Calculated properties

magnesium indium selenide (MgIn2Se4) in No. 166, for T = 600 K by r²SCAN+rVV10 => 50% quantile of the κ_L-weighted phonon frequency distribution 44 cm^-1, 90% quantile of the κ_L-weighted phonon frequency distribution 80 cm^-1
Co2(TeO3)Cl2 in No. 11, for T = 300 K by r²SCAN+U+rVV10 => 50% quantile of the κ_L-weighted phonon frequency distribution 42 cm^-1, 90% quantile of the κ_L-weighted phonon frequency distribution 158 cm^-1
Mn5Si3-type Zr5Si3 in No. 193, for T = 300 K by r2SCAN => 50% quantile of the κ_L-weighted phonon frequency distribution 71 cm^-1, 90% quantile of the κ_L-weighted phonon frequency distribution 197 cm^-1
Y6MnSi2S14 in No. 143, for T = 300 K by r2SCAN => 50% quantile of the κ_L-weighted phonon frequency distribution 44 cm^-1, 90% quantile of the κ_L-weighted phonon frequency distribution 92 cm^-1
SrCuScTe2Se in Cmcm, at 300 K by r²SCAN+rVV10 => 50% quantile of the κ_L-weighted phonon frequency distribution 43 cm^-1, 90% quantile of the κ_L-weighted phonon frequency distribution 123 cm^-1
Y4Te2SeS4 in No. 12, for T = 600 K by r²SCAN+rVV10 => 50% quantile of the κ_L-weighted phonon frequency distribution 47 cm^-1, 90% quantile of the κ_L-weighted phonon frequency distribution 244 cm^-1
CsAs4O6I in P6/mmm, at 300 K by r²SCAN+rVV10 => 50% quantile of the κ_L-weighted phonon frequency distribution 102 cm^-1, 90% quantile of the κ_L-weighted phonon frequency distribution 214 cm^-1
Rb4SiTe4 in No. 137, for T = 300 K by r²SCAN+rVV10 => 50% quantile of the κ_L-weighted phonon frequency distribution 21 cm^-1, 90% quantile of the κ_L-weighted phonon frequency distribution 46 cm^-1
Mg2FeTaO6 in No. 146, for T = 600 K by r²SCAN+U => 50% quantile of the κ_L-weighted phonon frequency distribution 62 cm^-1, 90% quantile of the κ_L-weighted phonon frequency distribution 138 cm^-1
Hf(AsO4)F in No. 12, for T = 300 K by r2SCAN => 50% quantile of the κ_L-weighted phonon frequency distribution 60 cm^-1, 90% quantile of the κ_L-weighted phonon frequency distribution 184 cm^-1
HoMoO4Cl in No. 12, for T = 300 K by r2SCAN => 50% quantile of the κ_L-weighted phonon frequency distribution 46 cm^-1, 90% quantile of the κ_L-weighted phonon frequency distribution 205 cm^-1
baddeleyite-type scandium oxyfluoride, for T = 300 K by r2SCAN => 50% quantile of the κ_L-weighted phonon frequency distribution 125 cm^-1, 90% quantile of the κ_L-weighted phonon frequency distribution 389 cm^-1
Ca3AlSb3 in No. 62, for T = 600 K by r²SCAN+rVV10 => 50% quantile of the κ_L-weighted phonon frequency distribution 41 cm^-1, 90% quantile of the κ_L-weighted phonon frequency distribution 88 cm^-1
CsScGeS3 in No. 11, for T = 300 K by r²SCAN+rVV10 => 50% quantile of the κ_L-weighted phonon frequency distribution 48 cm^-1, 90% quantile of the κ_L-weighted phonon frequency distribution 181 cm^-1
Ba6TeSe2S3 in No. 12, for T = 300 K by r²SCAN+rVV10 => 50% quantile of the κ_L-weighted phonon frequency distribution 37 cm^-1, 90% quantile of the κ_L-weighted phonon frequency distribution 80 cm^-1
Al4CON2 in No. 121, for T = 300 K by r2SCAN => 50% quantile of the κ_L-weighted phonon frequency distribution 186 cm^-1, 90% quantile of the κ_L-weighted phonon frequency distribution 347 cm^-1
ZrO2 in Pca21, at 600 K by r2SCAN => 50% quantile of the κ_L-weighted phonon frequency distribution 90 cm^-1, 90% quantile of the κ_L-weighted phonon frequency distribution 361 cm^-1
LaAsP4 in No. 11, for T = 600 K by r2SCAN => 50% quantile of the κ_L-weighted phonon frequency distribution 46 cm^-1, 90% quantile of the κ_L-weighted phonon frequency distribution 122 cm^-1
GdNiSb in No. 216, for T = 300 K by r2SCAN => 50% quantile of the κ_L-weighted phonon frequency distribution 75 cm^-1, 90% quantile of the κ_L-weighted phonon frequency distribution 136 cm^-1
Ca2Ge7O16 in No. 117, for T = 600 K by r2SCAN => 50% quantile of the κ_L-weighted phonon frequency distribution 85 cm^-1, 90% quantile of the κ_L-weighted phonon frequency distribution 319 cm^-1
Cu6SnWSe8 in F-43m, at 300 K by r2SCAN => 50% quantile of the κ_L-weighted phonon frequency distribution 26 cm^-1, 90% quantile of the κ_L-weighted phonon frequency distribution 45 cm^-1
ZnMnCr2F8 in No. 12, for T = 300 K by r²SCAN+U => 50% quantile of the κ_L-weighted phonon frequency distribution 71 cm^-1, 90% quantile of the κ_L-weighted phonon frequency distribution 212 cm^-1
CuAlTeS in Cc, at 600 K by r2SCAN => 50% quantile of the κ_L-weighted phonon frequency distribution 35 cm^-1, 90% quantile of the κ_L-weighted phonon frequency distribution 58 cm^-1
Gd3AlO6 in No. 36, for T = 600 K by r2SCAN => 50% quantile of the κ_L-weighted phonon frequency distribution 54 cm^-1, 90% quantile of the κ_L-weighted phonon frequency distribution 222 cm^-1
CaMg3Si4O12 in No. 5, for T = 600 K by r2SCAN => 50% quantile of the κ_L-weighted phonon frequency distribution 96 cm^-1, 90% quantile of the κ_L-weighted phonon frequency distribution 395 cm^-1
Ba5Nb4O15 in No. 164, for T = 600 K by r2SCAN => 50% quantile of the κ_L-weighted phonon frequency distribution 53 cm^-1, 90% quantile of the κ_L-weighted phonon frequency distribution 298 cm^-1
γ0-lithium magnesium orthosilicate, for T = 600 K by r2SCAN => 50% quantile of the κ_L-weighted phonon frequency distribution 84 cm^-1, 90% quantile of the κ_L-weighted phonon frequency distribution 202 cm^-1
Mn2PdO6 in C2/m, at 300 K by r²SCAN+U+rVV10 => 50% quantile of the κ_L-weighted phonon frequency distribution 120 cm^-1, 90% quantile of the κ_L-weighted phonon frequency distribution 252 cm^-1
zinc sulfide (ZnS) in No. 156, for T = 600 K by r2SCAN => 50% quantile of the κ_L-weighted phonon frequency distribution 52 cm^-1, 90% quantile of the κ_L-weighted phonon frequency distribution 110 cm^-1
ilmenite-type cadmium titanate, for T = 300 K by r2SCAN => 50% quantile of the κ_L-weighted phonon frequency distribution 56 cm^-1, 90% quantile of the κ_L-weighted phonon frequency distribution 201 cm^-1
EuPS3 in No. 14, for T = 300 K by r2SCAN => 50% quantile of the κ_L-weighted phonon frequency distribution 27 cm^-1, 90% quantile of the κ_L-weighted phonon frequency distribution 53 cm^-1
ZnIn2Te2S2 in No. 1, for T = 600 K by r²SCAN+rVV10 => 50% quantile of the κ_L-weighted phonon frequency distribution 31 cm^-1, 90% quantile of the κ_L-weighted phonon frequency distribution 52 cm^-1